When the (100) surface of HfAuN (I4/mmm) (3.9 Å film) is calculated with HSE06, the calculated E_gap is 1.2 eV.
We ran rVV10 on a freestanding sheet of Cu2CrSe4 (I-42m, no. 121) (1 layer thick) and found that its cleavage energy is 0.4 J/m^2.